{"compound": "B6 Gd1", "space_group": "Pm3̄m", "method": "r2SCAN", "average Bader volume of Gd [Å³]": 16.7, "average Bader volume of B [Å³]": 8.7}
{"compound": "Bi2 Cu1 Mn1 Se5", "space_group": "Cmc2₁", "method": "r²SCAN+rVV10", "Cu magnetic moment [Bohr magnetons]": -0.12, "Mn magnetic moment [Bohr magnetons]": 4.08}
{"compound": "H2 O4 Tb1 Y1", "space_group": "Pm", "method": "r2SCAN", "hole effective mass along a [m₀]": 1.0, "hole effective mass along [010] [m₀]": 1.5, "hole effective mass m_h* normal to the (001) plane [m₀]": 12}
{"compound": "Ag2 Np1 Rb2 Se4", "space_group": "C2/m", "method": "r²SCAN+rVV10", "hole effective mass along [010] [m₀]": 0.44, "hole effective mass along a [m₀]": 3.2}
{"compound": "Co1 Cr1 Cu1 F6", "space_group": "P3̄1c", "method": "r²SCAN+U shifted to the HSE06 gap", "calculated blueshift of the absorption onset from the bandgap [eV]": 0.02, "photon energy at which the direct absorption coefficient reaches 10 μm⁻¹ [eV]": 2.49, "optical absorption coefficient for vertical transitions at a wavelength of 589 nm [per μm]": 0.00, "photovoltaic efficiency limit of a 0.5 μm film from direct optical transitions [%]": 13.1}
{"compound": "O7 U1 Y3", "space_group": "Cmcm", "method": "r²SCAN+U shifted to the HSE06 gap", "refractive index extrapolated to infinite wavelength": 2.01, "ε_∞": 4.03, "refractive index at a wavelength of 589 nm": 2.05, "optical birefringence (λ → ∞)": 0.076, "Δn(589 nm)": 0.079, "Abbe number V_d": 35}
{"compound": "MgThUO6", "space_group": "P-31c", "method": "r2SCAN", "r2SCAN E_g w/o SOC [eV]": 2.14}
{"compound": "Cu₂(CH₄N₂S)(CN)₂", "space_group": "P2₁", "method": "r²SCAN shifted to the HSE06 gap", "principal refractive index at 589 nm (axis close to the bc-plane normal)": 1.80, "RI at 589 nm (along b)": 2.07, "refractive index at 589 nm at 3° to the c axis": 2.11}
{"compound": "TiO", "space_group": "Pm", "method": "r²SCAN+U", "average Bader volume of Ti [Å³]": 10.9, "average Bader volume of O [Å³]": 10.3}
{"compound": "GdPdIn2", "space_group": "Cmcm", "method": "r2SCAN", "formation enthalpy [eV per atom]": -0.74}
{"compound": "Cl6 Ir1 Na1 Rb2", "space_group": "P3̄m1", "method": "r²SCAN+rVV10", "Pugh's ratio B/G": 1.98, "longitudinal sound velocity v_L [km/s]": 2.48, "transverse sound velocity [km/s]": 1.36, "mean acoustic wave velocity [km/s]": 1.52, "Θ_D [K]": 151, "κ_ph,min [W/m·K]": 0.32}
{"compound": "In2 O7 Si2", "space_group": "C2/m", "method": "r²SCAN with spin–orbit coupling", "r2SCAN E_g w/ SOC [eV]": 3.63}